First-principles data

crystal & space group & system & theory & remark & total energy with respect to the Cm-ordered phase [meV atom⁻¹] \\
\hline
orthorhombic GaAlAs$_2$ (gallium aluminum arsenide) & No. 31 & - & rSCAN & doubtful: it includes the strain energy of another functional's geometry & -0.298 \\
triclinic GeSiN$_2$O & No. 1 & P1 configuration, 62% heteroatomic pairs & PW91 & doubtful: it includes the strain energy of another functional's geometry & -5.071 \\
triclinic Ge$_2$BiSbTe$_5$ & No. 1 & P1 configuration, 67% heteroatomic pairs & DFT (LDA) & doubtful: it includes the strain energy of another functional's geometry & -2.313 \\